Computed values

rhombohedral Na6BaSb (R-3m, No. 166); r2SCAN; ΔEf -0.18 eV/atom
trigonal PbGe3C2 (P3m1, No. 156), ε_biax = -2.25% in the (11-20) plane; r2SCAN; cell parameter a 3.625 Å; lattice parameter c 8.973 Å; density 7.173 g/cm³; average nearest-neighbour interatomic distance 2.034 Å; minimum first-shell distance around Ge 1.929 Å; longest Ge bond length in the first coordination shell 2.200 Å
monoclinic Ga2PAs (Cm, No. 8), ε_biax = +2% in the (010) plane; HISS; calculated direct band gap 2.001 eV; vs experimental value: GaP0.5As0.5 (alloy, F-43m): smallest direct gap 2.04 eV (polycrystal, 1e+17 carriers per cm³, 300 K, electroreflectance)
orthorhombic CuC2N3 (Cmcm, No. 63); HSE06+D3; longest Cu bond length in the first coordination shell 1.809 Å